Computed values

With rev-vdW-DF2, we obtain for Al in place of one Ti atom 0.6 Å below the Si/Ti-terminated C54-TiSi2(131) surface (axes a < b < c) (remark: this method missed its lab check on pure metals) a substitutional formation energy E_form (Al supplied by solid aluminum, Ti removed to solid titanium) of 2.00 eV and a seg. energy (ref. like site at depth 4.6 Å, negative favors this site) of -0.69 eV.

With rev-vdW-DF2, we obtain for the (0001) face of titanium with one boron atom incorporated substitutionally in its first atomic layer (remark: this method missed its lab check on pure metals; magnetic, but relaxed without spin) an energy change on replacing one titanium atom with boron drawn from gaseous BH3 less 3/2 H2, the removed atom going to solid titanium of -1.13 eV and a seg. energy (ref. like site at depth 4.5 Å, negative favors this site) of -0.39 eV.

Calculations on a single Ni_Mo defect on a site 4.0 Å under the stepped (321) surface of Mo with r²SCAN+rVV10 on rescaled rev-vdW-DF2 geometries (remark: the same calculation in rev-vdW-DF2 missed its lab check on pure metals) yield an E_f(Ni_Mo) referenced to solid Mo and FM bulk Ni of 0.99 eV.

With RPBE on rescaled rev-vdW-DF2 geometries, we obtain for P in place of one Si atom 4.5 Å below the Si-terminated hexagonal MoSi2(10-11) surface (remark: the same calculation in rev-vdW-DF2 missed its lab check on pure metals) an energy change on replacing one silicon atom with phosphorus drawn from gaseous PH3 less 3/2 H2, the removed atom going to solid silicon of 0.45 eV.